DFT results

SnAl₂MgO₆ (R32, #155) by r2SCAN meta-GGA => calculated minimum direct band gap 2.292 eV
InBP₂ (R3m, #160), +2.4% biaxial strain parallel to (0001) by PBE+D4 (remark: doubtful: the gap is so narrow that the bands may be crossed or inverted) => calculated minimum direct band gap 0.079 eV
SrLi₄N₂ (I4₁/amd, #141) by DFT (PBEsol) => calculated minimum direct band gap 1.227 eV
ScYN2 (P3m1) by WC => calculated minimum direct band gap 1.865 eV
matlockite-type SrFBr (P4/nmm, #129), shear strain of +1.8% between the [001] and [110] directions by HSE06@PBE => calculated minimum direct band gap 6.390 eV
CSiO₄ (Cmmm, #65) by rSCAN => calculated minimum direct band gap 2.454 eV
ZnMg₃S₃Se (Pmm2, #25), -2% biaxial strain parallel to (001) by DFT (PBE) => calculated minimum direct band gap 2.630 eV
SnGeO₄ (Cmmm, #65), ε_[001] = +3%, uniaxial by HSE06@PBE => calculated minimum direct band gap 2.147 eV